Calculated properties

Calculations on the Al_i defect in B4 zinc oxide (N_defect = 1e20 cm^-3, charge state +3, free-carrier scattering omitted) with r²SCAN + T-matrix and Boltzmann transport (remark: this method missed its lab check on dopants that give free carriers; the defect's scattering is probably a little low; rough, as an atom is too loosely held to be harmonic; its structure depends on the supercell's size) yield a mean phonon-defect scattering rate τ⁻¹ at a frequency of 1.5 THz of 87 ns⁻¹, a mean phonon-defect scattering rate τ⁻¹ at a frequency of 2 THz of 120 ns⁻¹, a mean phonon-defect scattering rate τ⁻¹ at a frequency of 3 THz of 130 ns⁻¹ and a mean phonon-defect scattering rate τ⁻¹ at a frequency of 4 THz of 160 ns⁻¹.